First-principles data

CCSD(T) with measured sublimation enthalpies run on reaction Ir(CH2CHCHCH2)Cp(g) + 47/2 N2O(g) → Ir(s) + 9 CO2(g) + 47/2 N2(g) + 11/2 H2O(g) finished: reaction enthalpy ΔH at T = 298 K = -74.02 eV
CCSD(T) with measured sublimation enthalpies run on reaction Ru(tmm)(CO)3(g) + 11 O3(g) → Ru(s) + 4 CO2(g) + 3 CO(g) + 11 O2(g) + 3 H2O(g), tmm: trimethylenemethane finished: reaction enthalpy ΔH at T = 298 K = -39.69 eV
CCSD(T) with measured sublimation enthalpies run on reaction MoO2I2(g) + 4 BH3(g) → Mo(s) + 2 BH2OH(g) + 2 BH2I(g) + H2(g) finished: reaction enthalpy ΔH at T = 298 K = -4.56 eV
ωB97M(2) with measured sublimation enthalpies run on reaction of Rh(CH2CHCH2)3 vapor with 18 equiv of H2O gas yielding solid rhodium, 9 equiv of CO2 gas and 51/2 equiv of H2 gas (remark: the same calculation in ωB97M-V missed its lab check) finished: reaction enthalpy ΔH at T = 298 K = 5.97 eV